GaTe (gallium telluride), 2D sheet by PBE+D4 => electron band mass 0.28 mₑ